Calculated properties

- gas-phase ligand exchange between InH₂F and SiH₄ to form InH₃ and SiH₃F: ωB97X-D3(BJ) length of the new indium–hydrogen bond in the first reaction product 1.72 Å, In-H Mayer BO (bond formed, product 1) 0.96, q_Hirshfeld(In) in product 1 0.45 e, Si-F bond length in the second product (bond formed by the reaction) 1.61 Å, Si–F Mayer bond order in the second product (new bond) 1.06, Hirshfeld partial charge q(Si) in the second product 0.43 e